Simulation summary

- ordered BaGe0.5Si0.5 in Amm2: DFT (r2SCAN) colour CIELAB (L*) 71, colour CIELAB (a*) -3, colour CIELAB (b*) -3, colour CIELAB (C*) 4